Simulation summary

Compound & Symmetry & Case & Functional & Remark & Result \\
\hline
Zr$_3$CN & R3m & neutral missing C atom (v$_\text{C}$), 35 atoms per supercell & HSE06 & doubtful: the average over energy may be far from the value at the Fermi level itself, and can even change the other way & density of states within about 0.4 eV of the Fermi level 0.456 states/eV per atom \\
MnPt$_5$P & P4/mmm & - & PBEsol+DMFT & - & largest lasting moment of a d shell in the paramagnet 4.166 μB; largest instantaneous moment of a d shell 4.244 μB \\
Sn$_5$Ge$_6$Si$_5$ & P3m1 & neutral missing Sn atom (v$_\text{Sn}$) (next to 3 Ge and 1 Si), 64 atoms per supercell & PBEsol & - & density of states within about 0.4 eV of the Fermi level 0.184 states/eV per atom \\
AgPb$_2$ClBr$_4$ & C2/m & (100) surface plane, film thickness 11.9 Å & HSE12 & - & ionization energy 7.35 eV \\